Computed values

IrPtAg2Cu6 [Pm] / r²SCAN (remark: doubtful) / mixing energy relative to PtAgCu3 and IrAgCu3 in the R3m structure 2.737 meV/atom